We ran r²SCANh on Ga7P3As3Sb (R3m) and found that its theoretical smallest direct gap is 0.736 eV.

We ran DD-r²SCANH on monoclinic AlGa$_{2}$O$_{6}$Sc (C2/m) and found that its theoretical smallest direct gap is 4.509 eV.

When rhombohedral Cd$_{3}$Mg$_{2}$S$_{5}$ (R$\bar{3}$m) (-1% (10$\bar{1}$0) biaxial strain) is calculated with LDA, the theoretical smallest direct gap is 1.143 eV.

We ran HSE on tetragonal HgMg$_{2}$O$_{3}$ (I4/mmm) (remark: doubtful) and found that its theoretical smallest direct gap is 2.547 eV.

When trigonal Ba$_{3}$O$_{9}$Ti$_{2}$Zr (P$\bar{3}$m1) is calculated with HSE12s, the theoretical smallest direct gap is 4.116 eV.

When orthorhombic GeO$_{4}$Si (Cmmm) (+0.8% (010) biaxial strain) is calculated with LDA (VWN), the theoretical smallest direct gap is 2.940 eV.

When monoclinic Cd$_{4}$GeO$_{8}$Sn (C2/m) is calculated with TASK, the theoretical smallest direct gap is 1.685 eV.

When tetragonal CaGeS$_{4}$Tl$_{2}$ (I$\bar{4}$2m) is calculated with LDA, the theoretical smallest direct gap is 0.553 eV.

We ran HSE on monoclinic Ag$_{3}$As$_{11}$ (Cm) (+2% (001) biaxial strain) and found that its theoretical smallest direct gap is 1.363 eV and its energy relative to the unstrained cell is 4.331 meV/atom.

When tetragonal AgGaMg$_{2}$Te$_{4}$ (I$\bar{4}$2m) (+3% [001] uniaxial strain) is calculated with LDA, the theoretical smallest direct gap is 1.186 eV.

We ran DSH on scheelite-type BaO$_{4}$W (-2% (001) biaxial strain) and found that its theoretical smallest direct gap is 8.213 eV.

When monoclinic Bi$_{2}$O$_{4}$Sr (C2/m) (-2% [001] uniaxial strain) is calculated with rVV10, the theoretical smallest direct gap is 2.438 eV.

When Cu2InAlSSe3 (P1) is calculated with WC, the theoretical smallest direct gap is 0.323 eV.

When cubic Ca$_{3}$O$_{5}$Si (P$\bar{4}$3m) (in the unit cell of Ca$_{3}$GeO$_{5}$) is calculated with HSE, the theoretical smallest direct gap is 4.730 eV.

When rhombohedral AlSeSi (R$\bar{3}$m) is calculated with DD-PBE0, the theoretical smallest direct gap is 2.320 eV.

We ran HISS+SOC on rhombohedral Cd$_{2}$S$_{3}$TeZn$_{2}$ (R3m) (-3% (0001) biaxial strain) and found that its theoretical smallest direct gap is 0.272 eV, its energy relative to the unstrained cell is 16.22 meV/atom and its mean in-plane stress, positive in tension is -3.734 GPa.

We ran RS-DDH on tetragonal GeS$_{4}$Si (I4$_{1}$/a) and found that its theoretical smallest direct gap is 2.925 eV.

When rhombohedral Ca$_{4}$MgSe$_{5}$ (R$\bar{3}$m) is calculated with GGA-PBEsol, the theoretical smallest direct gap is 2.776 eV.

When monoclinic BrC$_{2}$N$_{2}$Rb (C2/m) is calculated with DSH, the theoretical smallest direct gap is 9.520 eV.

When monoclinic BiK$_{2}$S$_{4}$Y (P2/m) (+1.5% [100] uniaxial strain) is calculated with GW (G0W0@r²SCAN), the theoretical smallest direct gap is 3.420 eV.

When monoclinic GeK$_{3}$Se$_{3}$ (C2/m) (-1.2% (010) biaxial strain) is calculated with HSE, the theoretical smallest direct gap is 2.892 eV.

When tetragonal CaCdSe$_{2}$ (P4/mmm) (in the unit cell of CaMgSe$_{2}$) is calculated with HSE (remark: doubtful), the theoretical smallest direct gap is 1.061 eV.

When tetragonal Pb$_{7}$SnTe$_{8}$ (P4/mmm) is calculated with LDA, the theoretical smallest direct gap is 0.356 eV.

We ran HSE on tetragonal HNa$_{2}$SbSr (P4/mmm) and found that its theoretical smallest direct gap is 1.852 eV.

When tetragonal B$_{7}$PSb$_{6}$ (I$\bar{4}$m2) is calculated with M06-2X, the theoretical smallest direct gap is 2.749 eV.

When InAl2NP2 (I-4m2) (-4.5% uniaxial strain along [001], other dimensions held) is calculated with HSE, the theoretical smallest direct gap is 1.406 eV.

We ran AK13 on hexagonal AsBa (P$\bar{6}$2m) and found that its theoretical smallest direct gap is 1.367 eV.

We ran GGA-PBEsol on rhombohedral Cd$_{2}$KMg$_{2}$P$_{3}$ (R$\bar{3}$m) and found that its theoretical smallest direct gap is 0.666 eV.

When cubic Ba$_{4}$PoTe$_{3}$ (Pm$\bar{3}$m) (+1.6% (001) biaxial strain) is calculated with r²SCAN, the theoretical smallest direct gap is 1.963 eV.

When Sr4Sb2O (I4mm) (-1% uniaxial strain along [001]) is calculated with HSE, the theoretical smallest direct gap is 1.665 eV.

We ran B3PW91 on trigonal CaMg$_{2}$P$_{2}$ (P$\bar{3}$m1) (uniaxial [0001] strain of -3.6%, laterally clamped) and found that its theoretical smallest direct gap is 3.624 eV, its energy relative to the unstrained cell is 9.795 meV/atom and its uniaxial stress, positive in tension is -3.964 GPa.

We ran r²SCAN on tetragonal Cu$_{5}$F$_{8}$In (I$\bar{4}$) (remark: doubtful: the gap is so narrow that the bands may be crossed or inverted) and found that its theoretical smallest direct gap is 0.258 eV.